| Crystal | Symmetry | System | Theory | Remark | Result |
|---|---|---|---|---|---|
| AlCl3(ads) on Rh(111) | - | - | optB88-vdW//rev-vdW-DF2 | the same calculation in rev-vdW-DF2 missed its lab check; some starts fell apart, so it may be short-lived | adsorption energy (negative values indicate binding) -2.13 eV; formation energy E_f with respect to solid aluminum and gaseous HCl and H₂ -5.41 eV |
| an interstitial O2 molecule in amorphous Ga-Zn oxide (Ga:Zn = 2:1) | - | at a site beside a void where it rests at charge 0 as a triplet O2 molecule, with O bonded to Zn at 2.34 Å, Zn at 2.48 Å, and O bonded to Zn at 2.37 Å | HSE06 (relaxed in HSE06) | a learned potential made the glass; not checked against measurements, and a related check on crystals missed; one site in one model; includes a lasting rearrangement of the glass | (2-/0) charge transition level below the CBM 1.18 eV; (1-/0) charge transition level below the CBM 1.58 eV; (2-/1-) charge transition level below the CBM 0.79 eV |
| low-density non-crystalline InGaZnO₄ (mass density 5.24 g/cm³) | - | O atom (bonded to 1 Ga and 3 Zn; 2.94 Å from the defect) at an O vacancy holding one H (charge +1; as H on metal; the missing O was bonded to 1 In, 1 Ga and 1 Zn; nearest metals Zn at 1.8 Å, In at 2.0 Å, Ga at 2.8 Å, Zn at 3.0 Å and Zn at 3.3 Å) | LAK on r2SCAN geometries | such values missed their lab check; a learned potential made the glass; the structure isn't a minimum in HSE06 | C_Q(¹⁷O) 2.89 MHz |
| splitting of surface-bound SiI₂OCH(CH₂N(CH₃)₂)(CH₃) into surface-bound SiIOCH(CH₂N(CH₃)₂)(CH₃) and one I adatom on the NiSi₂(111) slab terminated by silicon | - | - | r2SCAN+rVV10//rev-vdW-DF2 | the same calculation in rev-vdW-DF2 missed its lab check | forward activation barrier from the adsorbed reactant 0.73 eV |
| GaN(0001)-(2×2):H with N adatoms | - | reaction GeH4(g) + H* → GeH3* + H2(g) (exchange with a surface group; the molecule's H atom bonds to the surface group's H atom, and the rest of the molecule stays on the surface) at a surface N adatom, 1.05 nm² cell | transition-state theory on HSE06-D3(BJ)//r2SCAN+rVV10 | not checked against measurements | log10 of the gas-surface reaction rate in s⁻¹ per free site at a reactant gas pressure of 1 Torr and 700 °C -4.4; log10 of the gas-surface reaction rate in s⁻¹ per free site at a reactant gas pressure of 1 Torr and 900 °C -3.1; log10 of the gas-surface reaction rate in s⁻¹ per free site at a reactant gas pressure of 1 Torr and 1100 °C -2.1; log10 k_ads→TS (k in s⁻¹) at 700 °C 2.3; log10 k_ads→TS (k in s⁻¹) at 900 °C 3.8; log10 k_ads→TS (k in s⁻¹) at 1100 °C 4.9 |
| atomic F on the mixed Co/Si-terminated CoSi(100) surface | - | - | r2SCAN+rVV10//rev-vdW-DF2 | the same calculation in rev-vdW-DF2 missed its lab check; the slab's lower magnetic state isn't used | adsorption energy (negative values indicate binding) -4.94 eV; formation energy (reference species: HF(g), H₂(g)) -1.27 eV |
| amorphous In-Ga-Zn oxide (In:Ga:Zn = 5:1:3) | - | O atom (neighbours In at 2.11 Å (which has 5 O), In at 2.15 Å (6 O), In at 2.31 Å (6 O)), defect-free, quenched sample 1 | HSE06 ΔSCF on r2SCAN geometries | not checked against measurements; a learned potential made the glass | ΔBE(O 1s) relative to the O mean in the defect-free film -0.58 eV |
| gas-phase reaction GaH3(C2H4) → GaH3 + C2H4 | - | - | CCSD(T)//PBE0-D3(BJ) | a ligand is only loosely held | reaction enthalpy for bond cleavage at 298 K 34.1 kJ/mol |
| substitutional Ti on Ni sites at the Σ3 (112)[11̄0] STGB in CsCl-structured NiAl | - | 4.98 solute atoms per nm² | r²SCAN | - | minimum Ti–Al separation 2.45 Å; minimum Ti–Ni separation 2.73 Å; Bader charge on the titanium solute 0.63 e; Δδn (normal expansion, relative to clean GB) 0.26 Å |
| InMe3 adsorbed on hydroxylated monoclinic ZrO2(-111), with 4.5 bridging OH per nm² | - | coverage 0.75 per nm², intact | r2SCAN+rVV10 | not checked against measurements; a bond of the surface opens | E_ads (negative for stable adsorption) -1.41 eV |
| amorphous indium-zinc oxide (1:3 In:Zn) | - | In atom (bonded to 5 O; 3.80 Å from the defect) at an O vacancy holding one H (charge -1; as H on metal; the missing O was bonded to 1 In and 3 Zn; nearest metals Zn at 1.5 Å, Zn at 2.0 Å, Zn at 2.1 Å, In at 2.1 Å and In at 3.5 Å) | HSE06 on r2SCAN geometries | such values missed their lab check, which had only other elements; a learned potential made the glass; it may ionize in a larger cell; metals trap two of the electrons, and in HSE06 such forms are almost never as stable as charge +1 | C_Q(¹¹⁵In) 241 MHz |
| SiH2Cl2 adsorbed on Si0.5Ge0.5(100)-(2×1), with one Cl on each dimer atom | - | coverage 0.82 per nm², intact | r2SCAN+rVV10 | one random arrangement of the alloy | Q_Bader(adsorbate), net -0.01 e; VL shift upon adsorption 0.26 eV |
| a-In–Ga–Zn–O with cation ratio In:Ga:Zn = 2:1:2 | - | O atom (bonded to 2 In, 1 Ga and 1 Zn; 2.75 Å from the defect) at an O vacancy (charge 0; the missing O was bonded to 1 In and 2 Ga; nearest metals Ga at 1.6 Å, Ga at 1.6 Å, In at 2.7 Å, Ga at 3.2 Å and Zn at 3.3 Å) | r²SCAN | not checked against measurements; a learned potential made the glass; with the core hole its sign may differ | initial-state contribution to the O 1s binding energy shift from the average over O atoms in the defect-free film 0.55 eV; O 1s BE shift (initial state only, same atom, defective minus pristine) -0.03 eV |
| surface step CH₂C(N)CHO* + O* → CH₂C(N)CO* + OH* on the (111) face of copper | - | - | rev-vdW-DF2 | not checked against measurements | reaction energy relative to isolated adsorbed species, without coadsorbate interactions 0.32 eV |
| gas-phase reaction SnMe3(OSiH3) → SnMe2(OSiH3) + Me | - | - | a collision-limit estimate on ωB97M(2)//PBE0-D3(BJ) | not checked against measurements | log10 k∞ (s⁻¹), upper bound, 200 °C -14.6; log10 k∞ (s⁻¹), upper bound, 300 °C -8.9; log10 k∞ (s⁻¹), upper bound, 400 °C -4.9 |
| amorphous SiO₂ surface bearing 4.1 OH groups per nm² | - | reaction O-H* + Hf(NMe2)4 → O-Hf(NMe2)3* + HNMe2 (Hf(NMe2)4 = tetrakis(dimethylamido)hafnium) at a full inhibitor layer of benzotriazole (bound by benzotriazole + OH* → C6H4N3* + H2O; 2.1 per nm²), less one molecule per cell,, 1.45 nm² cell | r2SCAN+rVV10 | not checked against measurements; one patch of a glass that a learned potential made; the reference layer relaxed to a lower form; the slab has a lower form | saddle-point energy relative to the isolated reactants -0.58 eV; activation barrier from the adsorbed state 0.37 eV; reaction energy from the separated reactants to the adsorbed products -2.37 eV; reaction energy from the separated reactants to the separated products -1.50 eV |
| AlH adsorbed on Al/Ir-terminated IrAl(110) | - | - | rev-vdW-DF2 | some starts fell apart, so it may be short-lived | adsorbate net charge from Bader charge analysis 1.21 e; work function shift on adsorption at 1 adsorbate per 1.02 nm² -0.06 eV; maximum harmonic vibrational wavenumber of the adsorbate 1874 cm⁻¹ |
| Mn on W's site beside a vacancy of Se in free-standing monolayer 2H-WSe2 | - | - | dielectric-dependent range-separated hybrid r2SCAN | - | stable defect charge q (EF = midgap) 0.00 e; upper end of the range of stable charges 1 e; lowest stable charge state -1 e |
| Mn at the Σ5 (310)[001] symmetric tilt boundary in body-centred cubic Mo | - | substituting for Mo, 6.37 solute atoms per nm² | LDA + Landauer transport | the same calculation in r2SCAN missed its lab check on pure metals' clean boundaries; the functionals differ widely on the added resistance; what a magnetic solute adds depends strongly on the functional; the functionals differ on the solute's moment; may not be converged | specific resistance, ↑ spin channel only 1.59 fΩ m²; spin-down specific resistance 1.23 fΩ m² |
| a-In–Ga–Zn–O with cation ratio In:Ga:Zn = 4:2:3 | - | Zn atom (bonded to 4 O at 1.93 to 2.11 Å), defect-free, quenched sample 6 | LAK on r2SCAN geometries | such values missed their lab check; a learned potential made the glass | nuclear quadrupole coupling constant C_Q of ⁶⁷Zn 24.7 MHz |
| a-In–Ga–Zn–O with cation ratio In:Ga:Zn = 2:1:1 | - | In atom (bonded to 5 O at 2.07 to 2.22 Å), defect-free, quenched sample 1 | HSE06 on r2SCAN geometries | such values missed their lab check, which had only other elements; a learned potential made the glass | C_Q(¹¹⁵In) -138 MHz |
| gaseous FeCl2(CO)2 | - | name: dicarbonyldichloroiron | ωB97X-D3(BJ) | - | Hirshfeld partial charge on iron 0.27 e; Hirshfeld charge on each Cl atom -0.29 e; Hirshfeld charge q(CO) of each carbonyl ligand 0.16 e; Hirshfeld Nα − Nβ for the Fe atom 3.55; Hirshfeld spin population per Cl atom 0.19; sum of the C and O Hirshfeld spin populations in each carbonyl ligand 0.04 |
| beta-gallium(III) oxide | No. 12 | Cuᵢ migration, path: the lowest for long-range travel along one line, charge +2 | PBEsol | a rival form or path lies close; the supercell may bias an open shell's anisotropy; not checked against measurements | ∂Em/∂ε_biax in the (001) plane, tensile strain positive -71 meV/%; strain derivative of the migration barrier for uniaxial stress along [100] (tensile strain positive) -24 meV/% |
| monoclinic hafnia | No. 14 | Sc substitutional on Hf | HSE06 | - | d_min(Sc–O), q = +2 2.00 Å; displacement of Sc from the lattice site in charge state +2 0.29 Å; d_min(Sc–O), q = +1 2.05 Å; displacement of Sc from the lattice site in charge state +1 0.20 Å; d_min(Sc–O), q = -1 2.05 Å; displacement of Sc from the lattice site in charge state -1 0.03 Å |